DFT results

Formula	Space group	System	Functional	Remark	Result
ordered In0.5Ga0.5Se0.5Te0.5	P63mc	Cd incorporated on the In sublattice (Cd_{In}), 1 out of 8	LDA+U	doubtful	net spin moment of the cell 0.377 μB; largest spin moment on one atom 0.020 μB
Sc4IrNi2(0001)	R-3m	7.2 Å thick layer	HSE	doubtful: it includes the strain energy of another functional's geometry	surface energy 1.03 J/m²
VW	Pm-3m	Ti incorporated on the vanadium sublattice (Ti_{V}), 1 out of 16	HSE	-	density of states within about 0.4 eV of the Fermi level 0.773 states/eV per atom
RhPd2Cu5	I4/mmm	(100) surface, 3.8 Å film	r²SCAN	-	computed band gap 0.00 eV
MgPt5Ag2(100)	I4/mmm	3.9 Å thick layer	r2SCAN+SOC	-	ionization potential 4.88 eV
Nb5Mo4Fe	P4/mmm	(110) surface, 9.0 Å film	HSE	doubtful	work function 4.50 eV
LiSc2RuO6	P21/c	Ca incorporated on the Sc sublattice (Ca_{Sc}), 1 out of 8	HSE	not the ground state	substitution energy 3.86 eV
RuI3	P-31m	-	GGA-PBEsol	-	density of states within about 0.4 eV of the Fermi level 1.006 states/eV per atom; largest spin moment on one atom 0.000 μB
Pd4Mg3Al	Im-3m	-	AM05	-	computed band gap 0.00 eV
LaY2Cu2Al7	C2/m	neutral Al monovacancy (V_{Al}) (7-fold site), simulation box of 36 atoms	r²SCAN	-	density of states within about 0.4 eV of the Fermi level 0.420 states/eV per atom
IrPtSn4	P4/mmm	Cu incorporated on the Ir sublattice (Cu_{Ir}), 1 out of 4	v2-sregTM	doubtful	density of states within about 0.4 eV of the Fermi level 0.333 states/eV per atom
UFe2CSi(100)	Cmcm	5.5 Å thick layer	GGA-PBEsol	doubtful	work function 4.15 eV
TiWCu	-	film, in (100) orientation,, approximately 8 Å thick, indexed in the ordered unit cell, with Ag on the outermost Cu sites	GGA-PBEsol	-	mean distance to the nearest neighbour 2.622 Å; height between the outermost atoms 6.798 Å; distance from a replaced site to the nearest atom of the rest of the film 2.680 Å
Ti2Al3(100)	I4/mmm	4.2 Å thick layer	HSE	-	computed band gap 0.00 eV
SnSi5	P1	As incorporated on the Si sublattice (As_{Si}) (site 8 of 10), 1 out of 30	HSE	doubtful: it includes the strain energy of another functional's geometry	substitution energy 0.71 eV
TaMoIr2	P4/mmm	neutral Ir monovacancy (V_{Ir}), 32-atom supercell, elemental reference states	vdW-DF2	-	formation energy 2.95 eV